Computed values

1. water interstitial (H2O or 2 OH) in a-InGaZnO4 (quench rate 3 K ps⁻¹), Fermi level at the conduction band minimum, against water vapour: HSE06 (relaxed in HSE06) (remark: a learned potential made the glass; not checked against measurements, and a related check on crystals missed; without dispersion) standard deviation over sites beside voids of the formation energy (charge 0, as two hydroxyls) 0.29 eV, standard deviation over sites beside voids of the formation energy (charge 0, as a whole molecule) 0.19 eV
2. interstitial N2 molecule in a-InGaO with In:Ga = 1:2, E_F = E_CBM, with respect to N2(g): DFT-HSE06 (remark: a learned potential made the glass; not checked against measurements; without dispersion) standard deviation over sites beside voids of the formation energy (charge 0) 0.40 eV